Calculated properties

Mg5PtAu4 (P4/mmm) / r2SCAN / E_form: -0.67 eV/atom
Rb2HgIn2I6 (P-1) / r²SCAN+rVV10 / E_form: -0.97 eV/atom
C14H13N3O6 (P21) / r²SCAN+rVV10 / hole effective mass along b: 4.6 mₑ / m*_h,a: 21 mₑ
La2BiInO7 (Imma, No. 74) / r2SCAN / conduction-band density-of-states effective mass: 0.45 mₑ / effective density of states for electrons at T = 300 K: 7.5e+18 cm⁻³ / CB1–CB2 separation: 1.61 eV / hole mass: 1.4 mₑ / hole density-of-states effective mass: 1.6 mₑ / effective density of states in the valence band at 300 K: 5e+19 cm⁻³
CoTcO4Br (P-1, No. 2) / r²SCAN+U+rVV10 / ⟨q_Bader⟩(Co): 1.37 e / ⟨q_Bader⟩(Tc): 2.62 e / ⟨q_Bader⟩(O): -0.86 e / ⟨q_Bader⟩(Br): -0.53 e
Ca3Tl (Fm-3m) / r2SCAN / average volume of calcium atoms by Bader partitioning: 20.4 Å^3 / average volume of thallium atoms by Bader partitioning: 69.3 Å^3
Ca6Zn5Ge (Cmmm, No. 65) / r2SCAN / E_form: -0.32 eV/atom
Ti2GaGe (P21/m) / r2SCAN / absorptive part ε_2 of the interband dielectric function averaged from 800 to 2500 nm: 28
LaAg8Sn3 (P3m1, No. 156) / r2SCAN / electric field gradient V_zz at La: -2.28 ×10²¹ V/m² / asymmetry parameter of the electric field gradient at La: 0.00 / La quadrupolar coupling constant C_Q (absolute value): 11.4 MHz / highest zero-field quadrupole resonance frequency of the La nuclei: 2.44 MHz
Pd3Pt2Cu6 (R-3m) / r2SCAN / ε_2^inter(0.5 eV): 79 / ε_2^inter(0.75 eV): 52 / ε_2^inter(1 eV): 36 / ε_2^inter(1.25 eV): 28 / ε_2^inter(1.5 eV): 22 / ε_2^inter(2 eV): 16
BaMnF6 (R-3, No. 148) / r²SCAN+U / Mn quadrupolar coupling constant C_Q (absolute value): 2.63 MHz / highest zero-field quadrupole resonance frequency of the Mn nuclei: 0.790 MHz / electric field gradient V_zz at F: 12.7 ×10²¹ V/m² / asymmetry parameter of the electric field gradient at F: 0.16
Ba3Sr2Au3 (Cm, No. 8) / r2SCAN / mean atomic volume: 45.3 Å³ per atom
Cm5Nb2O12 (C2/m, No. 12) / r2SCAN / total moment μ_tot: 0.00 μB per formula unit
Cu3In7 (Im-3m, No. 229) / r2SCAN / E_form: 0.00 eV/atom
Zr4NbAl3 (C2/m, No. 12) / r2SCAN / electric field gradient V_zz at Nb: -1.29 ×10²¹ V/m² / asymmetry parameter of the electric field gradient at Nb: 0.66 / Nb quadrupolar coupling constant C_Q (absolute value): 9.96 MHz / highest zero-field quadrupole resonance frequency of the Nb nuclei: 1.60 MHz
VCu (P21/m) / r2SCAN / mean atomic volume: 12.6 Å³ per atom